GeNaSb (space group No. 186), (0001)-plane biaxial strain: -1% by optB88-vdW → total energy per atom referenced to zero strain 0.982 meV per atom, average of the two in-plane principal stresses (tension taken as positive) -0.494 GPa
Ca2PdAu (space group Fm-3m) by DFT-PBEsol → electron-phonon coupling constant λ 0.320, electron mean free path λ (300 K) 11.38 nm
AuIn₂Ir (space group No. 47) by r²SCAN+SOC → formation enthalpy -0.1 eV/atom
potassium metaborate (space group No. 122) by r²SCAN+D3(BJ)-ATM → average high-frequency dielectric constant 2.930, static refractive index n(0) averaged over directions 1.712, double refraction (n_e − n_o) -0.006 [lab value: KBO2 (R-3c): refractive index 1.45 (at 589 nm, least principal value)]